orthorhombic Ag1 B16 Nb15 (Cmm2, #35) / r²SCAN / G-modulus: 187 GPa / Young modulus: 452 GPa
tetragonal Ag1 Ga15 In16 Sb32 (I-4m2, #119) / r2SCAN+rVV10 / G-modulus: 22 GPa / Young modulus: 57 GPa
BiInO4 (Cmmm) / r2SCAN+rVV10 / G-modulus: 64 GPa / Young modulus: 170 GPa
monoclinic NaSbS2 (C2/c) / r²SCAN / G-modulus: 16 GPa / Young modulus: 40 GPa
tetragonal Cu2 O4 Zn1 (I41/amd, #141) / r2SCAN+U+rVV10 / G-modulus: 40 GPa / Young modulus: 107 GPa
monoclinic Ba1 Ga1 N1 (C2/m, #12) / r2SCAN+rVV10 / G-modulus: 30 GPa / Young modulus: 75 GPa
antiperovskite Sc3InN (Pm-3m) / r²SCAN / G-modulus: 89 GPa / Young modulus: 212 GPa
trigonal Ca1 Sb2 Zn2 (P-3m1, #164) / r²SCAN / G-modulus: 20 GPa / Young modulus: 53 GPa
rhombohedral Ag3 Mg1 Sn1 (R-3m, #166) / r2SCAN+rVV10 / G-modulus: 17 GPa / Young modulus: 48 GPa
BaPdAl (Pbcm) / r²SCAN / G-modulus: 17 GPa / Young modulus: 45 GPa
tetragonal Ca1 Ir2 Zr2 (P4/mbm, #127) / r²SCAN / G-modulus: 39 GPa / Young modulus: 107 GPa
orthorhombic ordered Mg0.25Hg0.25Cd0.5S (Pmn21, #31) / r2SCAN+rVV10 / G-modulus: 16 GPa / Young modulus: 45 GPa
tetragonal LaCoPO (lanthanum cobalt oxyphosphide) (P4/nmm, #129) / r²SCAN / G-modulus: 58 GPa / Young modulus: 148 GPa
monoclinic As1 Ni1 Zr2 (P21/m, #11) / r²SCAN / G-modulus: 82 GPa / Young modulus: 208 GPa
orthorhombic Hf1 N4 Zr2 (Pnma, #62) / r²SCAN / G-modulus: 122 GPa / Young modulus: 309 GPa
ScOsSi (Pnma) / r²SCAN / G-modulus: 62 GPa / Young modulus: 167 GPa